Computed values

Compound & Case & Functional & Remark & log10 of the forward rate constant in s⁻¹ at 200 °C & log10 of the forward rate constant in s⁻¹ at 300 °C & log10 of the forward rate constant in s⁻¹ at 400 °C \\
\hline
(CH3)3CNH2* decomposition to CH3C(CH2)(CH3)NH2* and H* on the (111) face of rhodium carrying 1.9 acetylacetonate groups per square nanometer & 1.57 nm² cell, acac: acetylacetonate & harmonic transition-state theory on optB88-vdW//rev-vdW-DF2 & the same calculation in rev-vdW-DF2 missed its lab check on clean surfaces' barriers; may be too fast, as any rise to the separated fragments isn't counted & 5.6 & 6.8 & 7.7 \\